Simulation summary

AgAuTiMg(110) surface (space group F4̄3m, cubic), 11.4 Å film; r²SCAN; calculated band gap: 0.00 eV
Zr4Zn2In5 (space group P2/m); HSE; formation energy: -0.37 eV/atom
NbS (space group P3m1), In substituting for Nb, 1 in 18; HSE; substitution energy: 3.44 eV
MoNb₂HfC₄ (space group C2/m, monoclinic); r2SCAN+SOC (remark: doubtful: it includes the strain energy of another functional's geometry); formation energy: -0.61 eV/atom
Zr₅HfSc₂N₈ (space group I4/mmm, tetragonal); r²SCAN; calculated band gap: 0.00 eV
SnAl₂O₅ (space group Cmcm, orthorhombic), neutral Sn vacancy, 48-atom cell; MN15-L; net spin moment of the cell: 4 μB; largest spin moment on one atom: 0.739 μB
CaSr₄Ba₇, (10-10) film, about 12 Å thick (on the ordered crystal's own axes), with Eu for the outermost Ba; r²SCAN; calculated band gap: 0.00 eV
Co₃Fe₄(0001) surface (space group R3̄m, rhombohedral), 11.3 Å film; BEEF-vdW (remark: doubtful: it includes the strain energy of another functional's geometry); surface energy: 2.42 J/m2